First-principles data

| formula | space group | theory | result |
|---|---|---|---|
| La2Mg15Ag2 | R-3m, #166 | r2SCAN meta-GGA | V_zz(La) -1.08 ×10²¹ V/m²; EFG asymmetry parameter η at the La site 0.00; magnitude of the La quadrupole coupling constant 5.37 MHz; highest La NQR frequency 1.15 MHz; V_zz(Ag) 0.15 ×10²¹ V/m²; EFG asymmetry parameter η at the Ag site 0.00 |
| KAgCu2Cl4 | I222 | r2SCAN+rVV10 | V_zz(Cu) -7.86 ×10²¹ V/m²; EFG asymmetry parameter η at the Cu site 0.32; magnitude of the Cu quadrupole coupling constant 41.8 MHz; highest Cu NQR frequency 21.3 MHz; V_zz(Cl) 7.81 ×10²¹ V/m²; EFG asymmetry parameter η at the Cl site 0.89 |
| Ba3InSb3 | Pnma, #62 | r2SCAN+rVV10 | V_zz(In) -3.37 ×10²¹ V/m²; EFG asymmetry parameter η at the In site 0.72; magnitude of the In quadrupole coupling constant 62.9 MHz; highest In NQR frequency 10.0 MHz |
| artroeite (PbAl(OH)2F3) | - | r2SCAN+rVV10 | V_zz(Pb) -18.7 ×10²¹ V/m²; EFG asymmetry parameter η at the Pb site 0.78; V_zz(Al) 0.28 ×10²¹ V/m²; EFG asymmetry parameter η at the Al site 0.92; magnitude of the Al quadrupole coupling constant 0.993 MHz; highest Al NQR frequency 0.266 MHz |
| HoAgSe2 | I41md | r2SCAN meta-GGA | V_zz(Ag) 4.10 ×10²¹ V/m²; EFG asymmetry parameter η at the Ag site 0.37 |
| Sr2Pt2GaSn3 | Cm | r2SCAN meta-GGA | V_zz(Ga) 8.58 ×10²¹ V/m²; EFG asymmetry parameter η at the Ga site 0.12; magnitude of the Ga quadrupole coupling constant 35.5 MHz; highest Ga NQR frequency 17.8 MHz |
| Ti4CoSi | P4/mcc, #124 | r2SCAN meta-GGA | V_zz(Ti) 2.37 ×10²¹ V/m²; EFG asymmetry parameter η at the Ti site 0.46; magnitude of the Ti quadrupole coupling constant 14.2 MHz; highest Ti NQR frequency 2.97 MHz; V_zz(Co) -4.94 ×10²¹ V/m²; EFG asymmetry parameter η at the Co site 0.00 |
| C3H2AgN3O2 | P21/c | r2SCAN+rVV10 | V_zz(Ag) 7.60 ×10²¹ V/m²; EFG asymmetry parameter η at the Ag site 0.68 |
| Y3S2 | R-3m | r2SCAN meta-GGA | V_zz(S) 0.19 ×10²¹ V/m²; EFG asymmetry parameter η at the S site 0.00; magnitude of the S quadrupole coupling constant 0.326 MHz; highest S NQR frequency 0.163 MHz |
| SrMgSn | Pnma, #62 | r2SCAN meta-GGA | V_zz(Sr) 2.58 ×10²¹ V/m²; EFG asymmetry parameter η at the Sr site 0.20; magnitude of the Sr quadrupole coupling constant 19.0 MHz; highest Sr NQR frequency 3.16 MHz; V_zz(Mg) 0.51 ×10²¹ V/m²; EFG asymmetry parameter η at the Mg site 0.17 |
| MnWO4 (manganese tungstate) | P21/c, #14 | r2SCAN+U | V_zz(Mn) 5.28 ×10²¹ V/m²; EFG asymmetry parameter η at the Mn site 0.55; magnitude of the Mn quadrupole coupling constant 42.1 MHz; highest Mn NQR frequency 12.0 MHz; V_zz(W) -46.8 ×10²¹ V/m²; EFG asymmetry parameter η at the W site 0.27 |
| Fe3GaSn2 | P6/mmm, #191 | r2SCAN meta-GGA | V_zz(Fe) 4.86 ×10²¹ V/m²; EFG asymmetry parameter η at the Fe site 0.94; V_zz(Ga) 20.7 ×10²¹ V/m²; EFG asymmetry parameter η at the Ga site 0.00; magnitude of the Ga quadrupole coupling constant 85.5 MHz; highest Ga NQR frequency 42.7 MHz |
| C3H3IO2 | Cmce, #64 | r2SCAN+rVV10 | V_zz(I) 104 ×10²¹ V/m²; EFG asymmetry parameter η at the I site 0.15; magnitude of the I quadrupole coupling constant 1725 MHz; highest I NQR frequency 515 MHz |
| TiSnSe3 | Pnma, #62 | r2SCAN+rVV10 | V_zz(Ti) -1.67 ×10²¹ V/m²; EFG asymmetry parameter η at the Ti site 0.43; magnitude of the Ti quadrupole coupling constant 10.0 MHz; highest Ti NQR frequency 2.10 MHz; V_zz(Sn) -10.0 ×10²¹ V/m²; EFG asymmetry parameter η at the Sn site 0.50 |
| Y4ScIn5 | P4/mmm | r2SCAN meta-GGA | V_zz(Sc) 0.24 ×10²¹ V/m²; EFG asymmetry parameter η at the Sc site 0.00; magnitude of the Sc quadrupole coupling constant 1.30 MHz; highest Sc NQR frequency 0.279 MHz |
| Pt5Ag2Zn | I4/mmm | r2SCAN meta-GGA | V_zz(Ag) -2.58 ×10²¹ V/m²; EFG asymmetry parameter η at the Ag site 0.00; V_zz(Zn) -1.19 ×10²¹ V/m²; EFG asymmetry parameter η at the Zn site 0.00; magnitude of the Zn quadrupole coupling constant 3.50 MHz; highest Zn NQR frequency 1.05 MHz |
| Sc6Al2ON | Fm-3m, #225 | r2SCAN meta-GGA | V_zz(Sc) -4.73 ×10²¹ V/m²; EFG asymmetry parameter η at the Sc site 0.00; magnitude of the Sc quadrupole coupling constant 25.2 MHz; highest Sc NQR frequency 5.39 MHz; V_zz(Al) 0.00 ×10²¹ V/m²; V_zz(O) 0.00 ×10²¹ V/m² |
| Na2Ce(CO3)(PO4) | P21/m | r2SCAN+U | V_zz(Na) -1.09 ×10²¹ V/m²; EFG asymmetry parameter η at the Na site 0.16; magnitude of the Na quadrupole coupling constant 2.75 MHz; highest Na NQR frequency 1.38 MHz; V_zz(C) 3.21 ×10²¹ V/m²; EFG asymmetry parameter η at the C site 0.28 |
| BaMg5Ga3 | Cmcm, #63 | r2SCAN meta-GGA | V_zz(Ba) 1.51 ×10²¹ V/m²; EFG asymmetry parameter η at the Ba site 0.24; magnitude of the Ba quadrupole coupling constant 8.62 MHz; highest Ba NQR frequency 4.35 MHz |
| Y4NiTe2Se | P2/m, #10 | r2SCAN+rVV10 | V_zz(Ni) -6.22 ×10²¹ V/m²; EFG asymmetry parameter η at the Ni site 0.36; magnitude of the Ni quadrupole coupling constant 24.4 MHz; highest Ni NQR frequency 12.4 MHz; V_zz(Se) -1.62 ×10²¹ V/m²; EFG asymmetry parameter η at the Se site 0.28 |
| Cs5PbS4 | Pmmn, #59 | r2SCAN+rVV10 | V_zz(Pb) 5.44 ×10²¹ V/m²; EFG asymmetry parameter η at the Pb site 0.38 |
| InCmCl6 | C2, #5 | r2SCAN+rVV10 | V_zz(In) -1.02 ×10²¹ V/m²; EFG asymmetry parameter η at the In site 0.20; magnitude of the In quadrupole coupling constant 19.0 MHz; highest In NQR frequency 3.16 MHz |
| Ti12PdIn3 | P4/mmm, #123 | r2SCAN meta-GGA | V_zz(Pd) 1.36 ×10²¹ V/m²; EFG asymmetry parameter η at the Pd site 0.00; magnitude of the Pd quadrupole coupling constant 21.7 MHz; highest Pd NQR frequency 6.50 MHz |
| Ba2RuIrGa6 | Fm-3m | r2SCAN meta-GGA | V_zz(Ba) 0.00 ×10²¹ V/m²; V_zz(Ru) 0.00 ×10²¹ V/m²; V_zz(Ir) 0.00 ×10²¹ V/m²; V_zz(Ga) -20.6 ×10²¹ V/m²; EFG asymmetry parameter η at the Ga site 0.00; magnitude of the Ga quadrupole coupling constant 85.3 MHz |